Task: estimate the rev-vdW-DF2 result for neutral tantalum on the tungsten site (Ta_W) (site 1 of 2) in a sheet of Ta2W2MoS10 (pure-element reservoirs, 30-atom supercell) (remark: doubtful: it includes the strain energy of another functional's geometry).
Answer: E_form -0.72 eV

Q: What does DFT-PBEsol give for a neutral silicon self-interstitial (Si_i) in ordered Ge0.4Si0.6 [Imma, orthorhombic] (50-atom host supercell, Ge-rich regime) (remark: doubtful)?
A: The E_form is 3.30 eV.